{"formula": "Ba3Au2Zn2As4", "sg": "P-3m1", "xc": "M06-SX", "volume [Å^3/atom]": 26.2}